First-principles data

compound; case; theory; remark; result
F⁻-induced rupture of the Si–Si bond in the model silicon cluster Si(SiH3)2F-SiH3 in water with NH4⁺ present; explicit solvation by 3 extra waters, 1 molar etchant in preassociated form, associative channel; r2SCAN-D4/SMD//B3LYP-D4; this method missed its lab check; "ΔG of the reactant complex vs. separated reactants (25 °C) 8.5 kJ mol⁻¹; ΔG‡(TS1) vs. separated reactants (Si–F formation, 25 °C) 53.0 kJ mol⁻¹; relative Gibbs energy of intermediate 1 (adduct, 25 °C, separated reactants = 0) 9.1 kJ mol⁻¹; G_rel of intermediate 2 after bond scission and attachment of a new group to the center (25 °C, reference: separated reactants) 80.3 kJ mol⁻¹; ΔG(TS3) vs. separated reactants (Si–O formation, H transfer, 25 °C) 81.2 kJ mol⁻¹; G_rel of the product complex (25 °C, reference: infinitely separated reactants) -73.1 kJ mol⁻¹"
aqueous-phase Si–N bond cleavage by H2O, assisted by H3PO4, at the SiF2-NH linkage of the ring SiF2NH(SiH2NH) (cluster model of silicon nitride); associative attack at 1 molar etchant, with 3 more water molecules included explicitly; r2SCAN-D4/SMD//B3LYP-D4; this method missed its lab check; "ΔG of the reactant complex vs. separated reactants (25 °C) 17.0 kJ mol⁻¹; ΔG‡(TS1) vs. separated reactants (Si–O formation, 25 °C) 23.5 kJ mol⁻¹; relative Gibbs energy of intermediate 1 (adduct, 25 °C, separated reactants = 0) 12.0 kJ mol⁻¹; Gibbs free energy of TS2 (3 H transfers) relative to the separated reactants at 25 °C 17.0 kJ mol⁻¹; ΔG(separated reactants → adduct Int2) at 25 °C -69.1 kJ mol⁻¹; Gibbs free energy of TS3 (Si-O bond formation) relative to the separated reactants at 25 °C -30.9 kJ mol⁻¹"
aqueous-phase Si-H oxidation of SiH3-H by H2O2 with NH3; 3 extra explicit H2O, preassociated etchant at 1 mol/L, multistep oxidation; ωB97M-V/C-PCM//B3LYP-D4; this method missed its lab check; "ΔG of the reactant complex vs. separated reactants (25 °C) 30.8 kJ mol⁻¹; ΔG‡(TS1) vs. separated reactants (Si–O formation, 25 °C) 63.0 kJ mol⁻¹; Gibbs energy of the addition intermediate at 25 °C measured from the isolated reactants 57.9 kJ mol⁻¹; ΔG‡ of TS2 for H transfer with O–H formation, Si–H cleavage and O–O cleavage at 25 °C, measured from the separated reactants 114.5 kJ mol⁻¹; G_rel of the product complex (25 °C, reference: infinitely separated reactants) -390.1 kJ mol⁻¹"
cleavage of the Si–O bond in Si(CH3)(OH)2-OSiH3, a molecular model of low-k organosilicate glass, by the HF2⁻ ion in water; associative attack at 1 molar etchant, with 6 more water molecules included explicitly; r2SCAN-D4/SMD//B3LYP-D4; this method missed its lab check; "ΔG of the reactant complex vs. separated reactants (25 °C) 11.4 kJ mol⁻¹; ΔG‡(TS1) vs. separated reactants (Si–F formation, 25 °C) 58.2 kJ mol⁻¹; Gibbs energy of the addition intermediate at 25 °C measured from the isolated reactants 42.9 kJ mol⁻¹; ΔG(separated reactants → TS2) for Si–O bond cleavage with transfer of hydrogen at 25 °C 50.6 kJ mol⁻¹; G_rel of the product complex (25 °C, reference: infinitely separated reactants) 6.3 kJ mol⁻¹"
the aqueous cleavage of the Ge-Si bond of GeH2(OH)-SiH3 (a cluster model of SiGe) by acid hydrolysis with H3O⁺; 3 further explicit waters, etchant at 1 mol/L, direct path with no adduct; r2SCAN-D4/SMD//B3LYP-D4; "this method missed its lab check; probably too high, as the hydronium must stay beside the bond"; "ΔG of the reactant complex vs. separated reactants (25 °C) 16.8 kJ mol⁻¹; Gibbs free energy of the transition state (Ge–O formation, Ge–Si cleavage, 4 H transfers) relative to the separated reactants at 25 °C 181.0 kJ mol⁻¹; G_rel of the product complex (25 °C, reference: infinitely separated reactants) 3.8 kJ mol⁻¹"
reaction of aqueous HF with SiH(SiH3)2-H (a cluster model of silicon) that breaks the Si-H bond; associative attack at 1 molar etchant, with 2 more water molecules included explicitly; PBE0-D3(BJ)/SMD//B3LYP-D4; this method missed its lab check; "ΔG of the reactant complex vs. separated reactants (25 °C) 26.9 kJ mol⁻¹; Gibbs free energy of the first transition state (Si-F bond formation and 2 H transfers) relative to the separated reactants at 25 °C 115.5 kJ mol⁻¹; Gibbs energy of the addition intermediate at 25 °C measured from the isolated reactants 107.9 kJ mol⁻¹; G_rel of the product complex (25 °C, reference: infinitely separated reactants) -16.3 kJ mol⁻¹"
aqueous Si-Si bond oxidation by H2O2 with added NH3 in the SiH2F-SiH3 cluster used to model silicon; 3 extra explicit H2O, preassociated etchant at 1 mol/L, multistep oxidation; ωB97M-V/SMD//B3LYP-D4; this method missed its lab check; "ΔG of the reactant complex vs. separated reactants (25 °C) 20.4 kJ mol⁻¹; Gibbs free energy of the first transition state (Si-O bond formation and 2 H transfers) relative to the separated reactants at 25 °C 31.0 kJ mol⁻¹; Gibbs energy of the addition intermediate at 25 °C measured from the isolated reactants -0.8 kJ mol⁻¹; Gibbs free energy of TS2 (Si–O formation, Si–Si and O–O cleavage, H transfer) relative to the separated reactants at 25 °C 32.5 kJ mol⁻¹; G_rel of the product complex (25 °C, reference: infinitely separated reactants) -528.6 kJ mol⁻¹"
the aqueous cleavage of the Si-Si bond of SiH2(NH2)-SiH3 (a cluster model of silicon-rich nitride) by OH⁻; 3 further explicit waters, etchant at 1 mol/L, associative path; DLPNO-CCSD(T)/CBS//B3LYP-D4 plus ωB97M-V/SMD solvation; this method missed its lab check; "ΔG of the reactant complex vs. separated reactants (25 °C) 29.4 kJ mol⁻¹; G(TS1) − G(separated reactants) for Si–O bond formation with H transfer at 25 °C 42.7 kJ mol⁻¹; relative Gibbs energy of intermediate 1 (adduct, 25 °C, separated reactants = 0) 18.5 kJ mol⁻¹; ΔG(separated reactants → TS2) for Si–Si bond cleavage at 25 °C 28.0 kJ mol⁻¹; G_rel of intermediate 2 after bond scission and attachment of a new group to the center (25 °C, reference: separated reactants) 2.5 kJ mol⁻¹; free energy of the third activated complex (H transfer) relative to the sum of the individual reactant free energies at 25 °C 10.0 kJ mol⁻¹"
the aqueous cleavage of the Si-O bond of Si(CH3)F2-OSiH3 (a cluster model of a low-k organosilicate) by OH⁻; 3 further explicit waters, etchant at 1 mol/L, associative path; DLPNO-CCSD(T)/CBS//B3LYP-D4 plus ωB97M-V/SMD solvation; this method missed its lab check; "ΔG of the reactant complex vs. separated reactants (25 °C) 39.3 kJ mol⁻¹; G(TS1) − G(separated reactants) for Si–O bond formation with H transfer at 25 °C 46.2 kJ mol⁻¹; Gibbs energy of the addition intermediate at 25 °C measured from the isolated reactants -24.9 kJ mol⁻¹; ΔG(isolated reactants → transition state 2) for cleavage of the Si–O bond at 25 °C 25.0 kJ mol⁻¹; G_rel of the product complex (25 °C, reference: infinitely separated reactants) -15.1 kJ mol⁻¹"
bond-breaking attack by aqueous OH⁻, with N(CH3)4⁺ present, on the Si–C bond of the low-k SiOCH model cluster Si(OSiH3)(OH)2–CH3; explicit solvation by 3 extra waters, 1 molar etchant in preassociated form, associative channel; LC-ωPBE-D3(BJ)/SMD//B3LYP-D4; this method missed its lab check; "ΔG of the reactant complex vs. separated reactants (25 °C) -9.2 kJ mol⁻¹; ΔG‡(TS1) vs. separated reactants (Si–O formation, 25 °C) 46.6 kJ mol⁻¹; Gibbs energy of the addition intermediate at 25 °C measured from the isolated reactants 30.1 kJ mol⁻¹; Gibbs free energy of TS2 (Si–C bond cleavage with H transfer) relative to the separated reactants at 25 °C 133.0 kJ mol⁻¹; G_rel of the product complex (25 °C, reference: infinitely separated reactants) -106.2 kJ mol⁻¹"
HF-mediated In–P bond scission in the InP model cluster In(OH)2(H2O)-PH2 in water; 1 explicit waters added, 1 mol/L etchant, incoming group attaches to the metal first; r2SCAN-D4/SMD//B3LYP-D4; "this method missed its lab check; includes the metal's uptake of water; the metal may hold too few waters"; "ΔG of the reactant complex vs. separated reactants (25 °C) -21.7 kJ mol⁻¹; Gibbs energy at 25 °C of the hydrogen-transfer transition state TS1 with respect to the infinitely separated reactants 49.5 kJ mol⁻¹; relative Gibbs free energy of INT1 vs. separated reactants (bond intact, no new non-water group on the metal, 25 °C) 19.1 kJ mol⁻¹; G_rel(TS2) at 25 °C (In–F bond making, isolated reactants = 0) 48.7 kJ mol⁻¹; relative Gibbs energy ΔG of INT2 (bond uncleaved, incoming non-water group bound to the metal, 25 °C, separated reactants as zero) 1.5 kJ mol⁻¹; relative Gibbs energy of TS3 (In-P scission, 25 °C, separated reactants = 0) 9.1 kJ mol⁻¹"
aqueous Zr-O scission with HF2⁻ as the etching species (Zr(OH)3-OZr(OH)3 cluster for ZrO2); plus 2 explicit H2O, etchant conc. 1 M, route beginning with attachment of the incoming group to the metal; ωB97M-V/C-PCM//B3LYP-D4; "this method missed its lab check; includes the metal's uptake of water; the metal may hold too few waters; forms with a further bridge, which can be much lower, were left out"; "ΔG of the reactant complex vs. separated reactants (25 °C) -54.5 kJ mol⁻¹; ΔG‡(TS1) vs. separated reactants (Zr–F formation, 25 °C) -51.9 kJ mol⁻¹; ΔG(INT1) at 25 °C relative to separated reactants (scissile bond intact, incoming non-water ligand coordinated to the metal) -124.7 kJ mol⁻¹; G_rel(TS2) at 25 °C (Zr–F bond making, isolated reactants = 0) -119.5 kJ mol⁻¹; relative Gibbs energy ΔG of INT2 (bond uncleaved, incoming non-water group bound to the metal, 25 °C, separated reactants as zero) -194.9 kJ mol⁻¹; free energy of the third activated complex (H transfer) relative to the sum of the individual reactant free energies at 25 °C -137.9 kJ mol⁻¹"
aqueous cleavage of the Ge-Si bond of Ge(OH)2-Si on an edge of a ten-atom cage cut from silicon and capped with H, as on a (100) face, with Si elsewhere (a cluster model of SiGe) by HF2⁻; associative attack at 1 molar etchant, with 3 more water molecules included explicitly; r2SCAN-D4/SMD//B3LYP-D4; this method missed its lab check; "ΔG of the reactant complex vs. separated reactants (25 °C) 9.5 kJ mol⁻¹; ΔG‡(TS1) vs. separated reactants (Ge–F formation, 25 °C) 42.4 kJ mol⁻¹; relative Gibbs energy of intermediate 1 (adduct, 25 °C, separated reactants = 0) 29.0 kJ mol⁻¹; ΔG(isolated reactants → transition state 2) for cleavage of the Ge–Si bond at 25 °C 98.9 kJ mol⁻¹; G_rel of intermediate 2 after bond scission and attachment of a new group to the center (25 °C, reference: separated reactants) 92.0 kJ mol⁻¹; Gibbs free energy of TS3 (3 H transfers) relative to the separated reactants at 25 °C 95.0 kJ mol⁻¹"
Si-Si bond oxidation step in aqueous H2SO5 for SiHF-Si on a (100)-like edge of a ten-atom cage cluster cut from bulk Si and terminated with H; 3 extra explicit H2O, preassociated etchant at 1 mol/L, multistep oxidation; LC-ωPBE-D3(BJ)/SMD//B3LYP-D4; this method missed its lab check; "ΔG of the reactant complex vs. separated reactants (25 °C) 21.1 kJ mol⁻¹; G(TS1) − G(separated reactants) for Si–O bond formation with H transfer at 25 °C 82.8 kJ mol⁻¹; Gibbs energy of the addition intermediate at 25 °C measured from the isolated reactants 72.9 kJ mol⁻¹; Gibbs free energy of TS2 (Si–O formation, Si–Si and O–O cleavage, H transfer) relative to the separated reactants at 25 °C 105.6 kJ mol⁻¹; G_rel of the product complex (25 °C, reference: infinitely separated reactants) -477.8 kJ mol⁻¹"
In-P hydrolysis step in acidic wet etching of InP (modeled by the In(OH)2(H2O)-PH2 cluster) with aqueous H3O⁺; 2 additional explicit water molecules, 1 M etchant, hydrolysis; DLPNO-CCSD(T)/CBS//B3LYP-D4 plus ωB97M-V/SMD solvation; "this method missed its lab check; includes the metal's uptake of water; the metal may hold too few waters"; "ΔG of the reactant complex vs. separated reactants (25 °C) -45.7 kJ mol⁻¹; ΔG(TS1) relative to reactants at infinite separation, 3 H transfers, 25 °C 43.6 kJ mol⁻¹; ΔG(separated reactants → intermediate) at 25 °C (bond intact, no new groups on the metal other than aqua ligands) -17.8 kJ mol⁻¹; ΔG(isolated reactants → transition state 2) for cleavage of the In–P bond at 25 °C -6.1 kJ mol⁻¹; G_rel of the product complex (25 °C, reference: infinitely separated reactants) -25.1 kJ mol⁻¹"
Ga-N hydrolysis step in acidic wet etching of GaN (modeled by the Ga(OH)2(H2O)-NH2 cluster) with aqueous H3O⁺; 3 additional explicit water molecules, 1 M etchant, hydrolysis; PBE0-D3(BJ)/SMD//B3LYP-D4; "this method missed its lab check; includes the metal's uptake of water; the metal may hold too few waters"; ΔG of the reactant complex vs. separated reactants (25 °C) -17.9 kJ mol⁻¹
attack of aqueous HF2⁻, accompanied by NH4⁺, that breaks the Ge–Ge bond of the Ge cluster model GeH(GeH3)2-GeH3; 3 extra explicit H2O, [preassociated etchant] = 1 M, direct route, no adduct; r2SCAN-D4/SMD//B3LYP-D4; this method missed its lab check; "ΔG of the reactant complex vs. separated reactants (25 °C) 24.7 kJ mol⁻¹; Gibbs free energy of the intermediate (bond cleaved, new group on the central atom) relative to the separated reactants at 25 °C 145.9 kJ mol⁻¹; G_rel of the product complex (25 °C, reference: infinitely separated reactants) 49.3 kJ mol⁻¹"
the aqueous oxidation of the Si-Si bond of SiF3-SiH2CH3 (a cluster model of carbon-doped silicon) by H2O2; 3 further explicit waters, etchant at 1 mol/L, multistep oxidation; ωB97M-V/C-PCM//B3LYP-D4; this method missed its lab check; "ΔG of the reactant complex vs. separated reactants (25 °C) 27.2 kJ mol⁻¹; Gibbs energy of the addition intermediate at 25 °C measured from the isolated reactants 51.6 kJ mol⁻¹; Gibbs free energy of TS2 (Si–O formation, Si–Si and O–O cleavage, H transfer) relative to the separated reactants at 25 °C 83.1 kJ mol⁻¹; G_rel of the product complex (25 °C, reference: infinitely separated reactants) -525.2 kJ mol⁻¹"
oxidation of the Ge–Ge bond in the Ge model cluster GeH2(GeH3)-GeH3 by aqueous H2O2; one-step oxidation, [etchant] = 1 M, 2 extra explicit H2O; PBE0-D3(BJ)/SMD//B3LYP-D4; this method missed its lab check; "ΔG of the reactant complex vs. separated reactants (25 °C) 25.2 kJ mol⁻¹; Gibbs free energy of activation from the separated reactants, 2 × Ge–O formed, Ge–Ge and O–O broken, T = 25 °C 160.0 kJ mol⁻¹; G_rel of the product complex (25 °C, reference: infinitely separated reactants) -317.1 kJ mol⁻¹"
reaction in which H2O2 in water oxidizes the silicon–germanium bond of the SiGe model cluster SiH2(GeH3)-GeH3; 6 additional explicit water molecules, 1 M etchant, stepwise oxidation; ωB97M-V/SMD//B3LYP-D4; this method missed its lab check; "ΔG of the reactant complex vs. separated reactants (25 °C) 28.3 kJ mol⁻¹; Gibbs energy of the addition intermediate at 25 °C measured from the isolated reactants 90.7 kJ mol⁻¹; G(TS2) − G(separated reactants), Ge–O forms, Si–Ge breaks, O–O breaks, 3 H transfers, 25 °C 124.8 kJ mol⁻¹"
aqueous Sn(OH)-OSnOH + H2O2 reaction (Sn–O cleaved, etchant O–O bond preserved, SnO cluster model); plus 3 explicit H2O, etchant conc. 1 M, route beginning with attachment of the incoming group to the metal; LC-ωPBE-D3(BJ)/SMD//B3LYP-D4; "this method missed its lab check; includes the metal's uptake of water; the metal may hold too few waters; forms with a further bridge, which can be much lower, were left out"; "ΔG of the reactant complex vs. separated reactants (25 °C) -80.5 kJ mol⁻¹; Gibbs energy of the first transition state relative to the separated reactants (Sn-O forms, Sn-O breaks and H transfer, 25 °C) -61.3 kJ/mol; ΔG(INT1) at 25 °C relative to separated reactants (scissile bond intact, incoming non-water ligand coordinated to the metal) -79.4 kJ mol⁻¹; relative Gibbs energy ΔG of INT2 (bond uncleaved, incoming non-water group bound to the metal, 25 °C, separated reactants as zero) -69.8 kJ mol⁻¹; Gibbs energy of the third activated complex (breaking of the Sn-O bond and transfer of H) minus that of the separated reactants at 25 °C -42.1 kJ mol⁻¹; G_rel of the product complex (25 °C, reference: infinitely separated reactants) -72.9 kJ mol⁻¹"
aqueous-phase reaction of HF with SiH(SiH3)2-SiH3 (Si cluster model) that breaks the Si-Si bond; 1 extra explicit H2O, 1 M etchant, associative mechanism; LC-ωPBE-D3(BJ)/SMD//B3LYP-D4; this method missed its lab check; "ΔG of the reactant complex vs. separated reactants (25 °C) 25.4 kJ mol⁻¹; G(TS1) − G(separated reactants) for Si–F bond formation with H transfer at 25 °C 166.7 kJ mol⁻¹; Gibbs energy of the addition intermediate at 25 °C measured from the isolated reactants 159.1 kJ mol⁻¹; Gibbs free energy of TS2 (Si–Si cleavage and H transfer) relative to the separated reactants at 25 °C 176.0 kJ mol⁻¹; G_rel of the product complex (25 °C, reference: infinitely separated reactants) -29.9 kJ mol⁻¹"
aqueous-phase reaction of H2O2 with the indium silicate model cluster In(OH)2(H2O)–OSi(OH)3 that breaks the In–O bond but preserves the O–O bond; plus 3 explicit H2O, etchant conc. 1 M, route beginning with attachment of the incoming group to the metal; PBE0-D3(BJ)/SMD//B3LYP-D4; "this method missed its lab check; includes the metal's uptake of water; the metal may hold too few waters; forms with a further bridge, which can be much lower, were left out"; "ΔG of the reactant complex vs. separated reactants (25 °C) -29.4 kJ mol⁻¹; ΔG‡(TS1) vs. separated reactants (In–O formation, 25 °C) -7.1 kJ mol⁻¹; ΔG(INT1) at 25 °C relative to separated reactants (scissile bond intact, incoming non-water ligand coordinated to the metal) -10.0 kJ mol⁻¹; Gibbs free energy of TS2 (2 H transfers) relative to the separated reactants at 25 °C -9.8 kJ mol⁻¹; relative Gibbs energy ΔG of INT2 (bond uncleaved, incoming non-water group bound to the metal, 25 °C, separated reactants as zero) -19.9 kJ mol⁻¹; Gibbs free energy of TS3 (2 H transfers) relative to the separated reactants at 25 °C -0.5 kJ mol⁻¹"
acetic acid-induced Mo–O scission in MoO2(OH)-OMoO2OH (a cluster mimicking MoO3) in aqueous medium; plus 3 explicit H2O, etchant conc. 1 M, route beginning with attachment of the incoming group to the metal; LC-ωPBE-D3(BJ)/SMD//B3LYP-D4; "this method missed its lab check; includes the metal's uptake of water; the metal may hold too few waters; forms with a further bridge, which can be much lower, were left out"; "ΔG of the reactant complex vs. separated reactants (25 °C) -4.3 kJ mol⁻¹; G_rel(TS2) at 25 °C (Mo–O bond making, isolated reactants = 0) 18.8 kJ mol⁻¹; relative Gibbs energy ΔG of INT2 (bond uncleaved, incoming non-water group bound to the metal, 25 °C, separated reactants as zero) -1.5 kJ mol⁻¹"